| Formula | System | Method | Remark | Result |
|---|---|---|---|---|
| hydroxylated alpha-phase Al2O3 (0001) with 15.3 × 10¹⁴ bridging OH groups per cm² | F atom (bonded to Sn; one of 2 alike) of intact adsorbed SnF4, adsorbate coverage of 0.73 per nm² | r²SCAN ΔSCF on r²SCAN+rVV10 geometries | its lab check passed, but had no case like this; at best metastable, as a reacted form is lower; a bond of the surface opens | F 1s core-level binding energy (CLBE, from the surface's pre-adsorption vacuum level, aligned to one measured peak) 688.18 eV |
| Si(100)-(2×1), with one H on each dimer atom | (benzene)(1,3-cyclohexadiene)ruthenium adsorbed, 1.18 nm² cell | optB88-vdW//r²SCAN+rVV10 | not checked against measurements | molecular adsorption energy, E(surface + molecule) − E(surface) − E(molecule) -0.74 eV |
| Al(N(CH3)2)(CH3)2 adsorbed at the (110) face of Al3Ta with Al termination | - | detailed balance with unit sticking on rev-vdW-DF2 | this method missed its lab check on binding energies; some starts fell apart, so it may be short-lived | log10 of the desorption rate constant in s⁻¹ at 200 °C -0.3; log10 of the desorption rate constant in s⁻¹ at 300 °C 3.1; log10 of the desorption rate constant in s⁻¹ at 400 °C 5.5 |
| dissociative attachment process e + IrF(CO)2 → F⁻ + Ir(CO)2 in the gas phase | - | r²SCAN-D4//ωB97X-D3(BJ) | not checked against measurements | thermochemical threshold at 0 K 1.70 eV |
| a shorted capacitor of tetragonal (P4mm) PbTiO3 (001) between RuO2-ended SrRuO3(001) electrodes | 17 cation planes thick, ending in PbO, cubic perovskite SrRuO3 strained to fit the film, abrupt single-domain model | HSE06 band edges on the r²SCAN+rVV10 line-up | this method missed its lab check; a band edge is near the Fermi level in r2SCAN+rVV10, so carriers may spill into the film | electron barrier Φe at the interface with negative bound polarization charge 1.83 eV; n-type Schottky barrier with polarisation pointing towards the interface 0.51 eV; hole barrier height for polarization directed away from the interface 1.05 eV; Φp (P pointing toward the interface) 2.37 eV |
| gas-phase reaction Ru(iPr-amd)2(CO)2 + H2 → RuH(iPr-amd)(CO)2 + HiPr-amd | iPr-amd: N,N'-diisopropylacetamidinato | transition-state theory on r²SCAN-D4//PBE0-D3(BJ) | not checked against measurements; oxidative addition wasn't searched | log10 of the pseudo-first-order rate coefficient (s⁻¹) at 200 °C under 100 Pa of the co-reactant -8.7; log10 of the pseudo-first-order rate coefficient (s⁻¹) at 300 °C under 100 Pa of the co-reactant -6.4; log10 of the pseudo-first-order rate coefficient (s⁻¹) at 400 °C under 100 Pa of the co-reactant -4.8 |
| vitreous Ta3N5 | reaction Ta-N + H2O → Ta-OH + H-N of one molecule with one Ta-N bond, search over bonds of this kind, lowest result | r²SCAN+rVV10 | this method missed its lab check on reaction energies; a learned potential made the glass; the search is unsure in glasses with a metal; the attacked bond doesn't fully break | ΔE_rxn (vs. free molecule + empty glass, negative = favourable) -1.59 eV |
| gas-phase ion-pair formation e⁻ + Rh(hfac)(CO) → Rh(CO)⁺ + hfac⁻ + e⁻ | hfac: hexafluoroacetylacetonato | B2GP-PLYP-D3(BJ)//ωB97X-D3(BJ) | not checked against measurements | thermochemical threshold at 0 K 7.58 eV |
| amorphous-phase Ga2O3 | O atom (bonded to 3 Ga at 1.84 to 2.01 Å) (the higher in coupling of 2 such), defect-free, melt-quenched sample 3 | LAK on r²SCAN geometries | such values missed their lab check; a learned potential made the glass | ¹⁷O quadrupolar coupling constant C_Q 5.73 MHz |
| gaseous RhS | name: rhodium monosulfide | r²SCAN-D4//ωB97X-D3(BJ) | not checked against measurements | VIE 8.23 eV; ionization energy (adiabatic) 8.19 eV; VEA 1.84 eV; adiabatic EA 1.86 eV; E(neutral) − E(anion) at the anion's equilibrium geometry 1.88 eV |
| gas-phase electron-impact dissociative ionization LuH2 + e⁻ → H⁺ + LuH + 2e⁻ | - | CCSD(T)//ωB97X-D3(BJ) | not checked against measurements | thermochemical threshold at 0 K 15.76 eV |
| amorphous HfO2 with 6.7 OH/nm² | reaction [C4H10O3Si]H* + HfCp(NMe2)3 → [C4H10O3Si]Hf(C5H5)(NMe2)2* + HNMe2 (HfCp(NMe2)3 = (cyclopentadienyl)tris(dimethylamido)hafnium) at a full inhibitor layer of butyltrihydroxysilane (bound by Si(nBu)(OH)3 + OH* → SiC4H11O3* + H2O; 4.2 per nm²), less one molecule per cell,, 1.19 nm² surface unit cell | HSE06-D3(BJ)//r²SCAN+rVV10 | not checked against measurements; an unconfirmed saddle; one patch of a glass that a learned potential made; the reference layer relaxed to a lower form | transition-state level, with the zero of energy at the separated reactants -0.72 eV; activation barrier from the adsorbed state 0.20 eV |